At the r2SCAN with half a core hole level, an O atom (neighbours Ga at 1.83 Å (which has 4 O), Ga at 1.85 Å (4 O), Ga at 1.85 Å (4 O)) in amorphous Ga2O3 (defect-free, quenched sample 8, 1 eV broadening, energy scale calibrated to ZnO's measured peak) (remark: such values missed their lab check; a learned potential made the glass) shows an oxygen K-edge XAS onset (0.25 Mb cross-section threshold) of 533.78 eV, a centre of gravity of the oxygen K-edge X-ray absorption spectrum over 528–548 eV of 539.64 eV, an energy of the 1st of 4 peaks in the oxygen K-edge X-ray absorption spectrum of 535.5 eV, an O K-edge absorption peak energy (2nd of 4 peaks) of 537.5 eV, an O K-edge absorption peak energy (3rd of 4 peaks) of 539.5 eV and a location of the 4th of 4 maxima in the O K-edge absorption cross-section of 545.9 eV.

At the LAK with a full core hole on r2SCAN geometries level, an O atom (neighbours Zn at 1.93 Å (which has 4 O), In at 2.06 Å (5 O), In at 2.13 Å (6 O)) in amorphous phase of InGaZnO₄ (270 K/ps quench) (sample 6, generated by quenching, no defect introduced, smeared by 1 eV, energy axis anchored to the peak position measured for ZnO) (remark: such values missed their lab check; a learned potential made the glass) shows an oxygen K-edge XAS onset (0.25 Mb cross-section threshold) of 531.04 eV, a centre of gravity of the oxygen K-edge X-ray absorption spectrum over 528–548 eV of 538.46 eV, an energy of the 1st of 2 peaks in the oxygen K-edge X-ray absorption spectrum of 533.5 eV and an O K-edge absorption peak energy (2nd of 2 peaks) of 538.2 eV.

According to r2SCAN with a full core hole, an O atom (neighbours In at 2.08 Å (which has 5 O), In at 2.15 Å (5 O), In at 2.15 Å (5 O), In at 2.42 Å (6 O)) in amorphous In-Ga oxide (In:Ga = 2:1) (defect-free, quenched sample 1, 1 eV broadening, energy scale calibrated to ZnO's measured peak) (remark: such values missed their lab check; a learned potential made the glass) has an oxygen K-edge XAS onset (0.25 Mb cross-section threshold) of 531.75 eV, a centre of gravity of the oxygen K-edge X-ray absorption spectrum over 528–548 eV of 538.28 eV, an energy of the 1st of 3 peaks in the oxygen K-edge X-ray absorption spectrum of 533.5 eV, an O K-edge absorption peak energy (2nd of 3 peaks) of 538.6 eV and an O K-edge absorption peak energy (3rd of 3 peaks) of 544.6 eV.

At the LAK with a full core hole on r2SCAN geometries level, an O atom (neighbours In at 2.12 Å (which has 5 O), In at 2.18 Å (6 O), In at 2.22 Å (5 O), In at 2.23 Å (6 O); 2.38 Å from the defect) at an O vacancy (charge +2; the missing O was bonded to 3 In and 1 Zn; nearest metals Zn at 1.9 Å, In at 2.1 Å, In at 2.4 Å, In at 2.9 Å and In at 3.3 Å) in amorphous InZnO_x (In/Zn = 2/1) (spectral broadening 1 eV, measured ZnO peak used as the energy calibration standard) (remark: such values missed their lab check; a learned potential made the glass; includes a lasting rearrangement of the glass) shows an oxygen K-edge XAS onset (0.25 Mb cross-section threshold) of 531.48 eV, a centre of gravity of the oxygen K-edge X-ray absorption spectrum over 528–548 eV of 538.21 eV, an energy of the 1st of 3 peaks in the oxygen K-edge X-ray absorption spectrum of 533.4 eV, an O K-edge absorption peak energy (2nd of 3 peaks) of 535.7 eV and an O K-edge absorption peak energy (3rd of 3 peaks) of 538.2 eV.

At the r2SCAN with a full core hole level, an O atom (neighbours In at 2.05 Å (which has 5 O), In at 2.06 Å (5 O), In at 2.13 Å (6 O)) in amorphous InZnO_x (In/Zn = 5/1) (sample 3, generated by quenching, no defect introduced, smeared by 1 eV, energy axis anchored to the peak position measured for ZnO) (remark: such values missed their lab check; a learned potential made the glass) shows an oxygen K-edge XAS onset (0.25 Mb cross-section threshold) of 531.01 eV, a centre of gravity of the oxygen K-edge X-ray absorption spectrum over 528–548 eV of 538.64 eV, an energy of the 1st of 3 peaks in the oxygen K-edge X-ray absorption spectrum of 533.1 eV, an O K-edge absorption peak energy (2nd of 3 peaks) of 535.2 eV and an O K-edge absorption peak energy (3rd of 3 peaks) of 545.8 eV.

At the r2SCAN with half a core hole level, an O atom (neighbours Ga at 1.83 Å (which has 4 O), Ga at 1.93 Å (4 O), Ga at 2.13 Å (5 O), Zn at 2.24 Å (4 O)) in amorphous Ga-Zn oxide (Ga:Zn = 5:1) (defect-free, quenched sample 1, 1 eV broadening, energy scale calibrated to ZnO's measured peak) (remark: such values missed their lab check; a learned potential made the glass) shows an oxygen K-edge XAS onset (0.25 Mb cross-section threshold) of 532.97 eV, a centre of gravity of the oxygen K-edge X-ray absorption spectrum over 528–548 eV of 539.15 eV, an energy of the 1st of 3 peaks in the oxygen K-edge X-ray absorption spectrum of 535.1 eV, an O K-edge absorption peak energy (2nd of 3 peaks) of 541.1 eV and an O K-edge absorption peak energy (3rd of 3 peaks) of 544.1 eV.

According to LAK with a full core hole on r2SCAN geometries, an O atom (neighbours Ga at 1.91 Å (which has 5 O), Ga at 1.92 Å (6 O), Ga at 1.96 Å (6 O)) in amorphous In-Ga-Zn oxide (In:Ga:Zn = 2:3:1) (defect-free, quenched sample 4, 1 eV broadening, energy scale calibrated to ZnO's measured peak) (remark: such values missed their lab check; a learned potential made the glass) has an oxygen K-edge XAS onset (0.25 Mb cross-section threshold) of 532.92 eV, a centre of gravity of the oxygen K-edge X-ray absorption spectrum over 528–548 eV of 539.02 eV, an energy of the 1st of 3 peaks in the oxygen K-edge X-ray absorption spectrum of 534.5 eV, an O K-edge absorption peak energy (2nd of 3 peaks) of 538.9 eV and an O K-edge absorption peak energy (3rd of 3 peaks) of 541.8 eV.

According to r2SCAN with a full core hole, an O atom (of a hydroxyl; neighbours Zn at 2.01 Å (which has 4 O), Zn at 2.03 Å (4 O), Zn at 2.07 Å (4 O); H at 0.968 Å; 0.97 Å from the defect) at interstitial H (charge +1; as a hydroxyl; nearest metals Zn at 2.3 Å, Zn at 2.5 Å, Zn at 2.5 Å, Zn at 2.6 Å and Zn at 2.7 Å) in amorphous GaZnO_x (Ga/Zn = 1/5) (spectral broadening 1 eV, measured ZnO peak used as the energy calibration standard) (remark: such values missed their lab check; a learned potential made the glass) has an oxygen K-edge XAS onset (0.25 Mb cross-section threshold) of 533.80 eV, a centre of gravity of the oxygen K-edge X-ray absorption spectrum over 528–548 eV of 539.48 eV, an energy of the 1st of 3 peaks in the oxygen K-edge X-ray absorption spectrum of 536.1 eV, an O K-edge absorption peak energy (2nd of 3 peaks) of 537.7 eV and an O K-edge absorption peak energy (3rd of 3 peaks) of 539.7 eV.

According to r2SCAN with half a core hole, an O atom (neighbours Zn at 1.91 Å (which has 4 O), Zn at 1.91 Å (4 O), In at 2.05 Å (6 O)) in amorphous InZnO_x (In/Zn = 1/3) (sample 6, generated by quenching, no defect introduced, smeared by 1 eV, energy axis anchored to the peak position measured for ZnO) (remark: such values missed their lab check; a learned potential made the glass) has an oxygen K-edge XAS onset (0.25 Mb cross-section threshold) of 531.15 eV, a centre of gravity of the oxygen K-edge X-ray absorption spectrum over 528–548 eV of 538.67 eV, an energy of the 1st of 2 peaks in the oxygen K-edge X-ray absorption spectrum of 534.3 eV and an O K-edge absorption peak energy (2nd of 2 peaks) of 538.5 eV.

At the r2SCAN with half a core hole level, an O atom (neighbours Zn at 1.90 Å (which has 4 O), Zn at 1.93 Å (4 O), In at 2.11 Å (6 O)) in a-In–Ga–Zn–O with cation ratio In:Ga:Zn = 2:1:3 (sample 4, generated by quenching, no defect introduced, smeared by 1 eV, energy axis anchored to the peak position measured for ZnO) (remark: such values missed their lab check; a learned potential made the glass) shows an oxygen K-edge XAS onset (0.25 Mb cross-section threshold) of 531.77 eV, a centre of gravity of the oxygen K-edge X-ray absorption spectrum over 528–548 eV of 538.58 eV, an energy of the 1st of 3 peaks in the oxygen K-edge X-ray absorption spectrum of 534.4 eV, an O K-edge absorption peak energy (2nd of 3 peaks) of 537.0 eV and an O K-edge absorption peak energy (3rd of 3 peaks) of 545.5 eV.

At the r2SCAN with half a core hole level, an O atom (neighbours Zn at 1.95 Å (which has 4 O), Ga at 1.97 Å (4 O), Zn at 2.00 Å (4 O), Ga at 2.01 Å (4 O); 2.06 Å from the defect) at an O vacancy (charge +2; the missing O was bonded to 1 Ga and 2 Zn; nearest metals Ga at 1.8 Å, Zn at 2.1 Å, Zn at 2.2 Å, Ga at 3.2 Å and Zn at 3.5 Å) in amorphous GaZnO_x (Ga/Zn = 1/1) (spectral broadening 1 eV, measured ZnO peak used as the energy calibration standard) (remark: such values missed their lab check; a learned potential made the glass) shows an oxygen K-edge XAS onset (0.25 Mb cross-section threshold) of 533.11 eV, a centre of gravity of the oxygen K-edge X-ray absorption spectrum over 528–548 eV of 538.79 eV, an energy of the 1st of 2 peaks in the oxygen K-edge X-ray absorption spectrum of 534.8 eV and an O K-edge absorption peak energy (2nd of 2 peaks) of 536.9 eV.

At the LAK with a full core hole on r2SCAN geometries level, a hydroxyl's O at interstitial H (charge +1) in amorphous GaZnO_x (Ga/Zn = 2/1) (remark: such values missed their lab check; a learned potential made the glass; some sites include a lasting rearrangement of the glass) shows a photon energy at which the O K-edge cross-section first reaches 0.25 Mb, averaged over the 8 sites bonded to 1 Ga and 2 Zn (1 eV broadening, calibrated to the measured ZnO peak) of 534.14 eV, a spectral center of mass of the oxygen K-edge XAS within 528–548 eV, after 1 eV broadening and alignment to the measured ZnO peak, mean over 32 sites of 539.66 eV, a centre of gravity of the oxygen K-edge X-ray absorption from 528 to 548 eV, with 1 eV broadening and the energy scale set by the measured ZnO peak, smallest of 32 site values of 539.16 eV, a centre of gravity of the oxygen K-edge X-ray absorption from 528 to 548 eV, with 1 eV broadening and the energy scale set by the measured ZnO peak, largest of 32 site values of 540.17 eV, a dispersion (1 s.d.) of oxygen K-edge X-ray absorption centroids across 32 sites of 0.28 eV and a centroid of the O K-edge X-ray absorption spectrum between 528 and 548 eV, broadened by 1 eV, aligned to the experimental peak of ZnO and averaged over the 12 sites where O is coordinated by 2 Ga of 539.78 eV.